First-principles data

HSEsol gives the (001) surface of tetragonal W-Cr compound W₃Cr₂ (space group P4/mmm) (7.6 Å thin film) a DOS within ~0.2 eV of EF of 0.854 states/eV per atom.

optPBE-vdW predicts that tetragonal tin zinc antimonide SnZn₂Sb₂ (space group I4cm) (remark: doubtful) has a DOS within ~0.2 eV of EF of 0.241 states/eV per atom.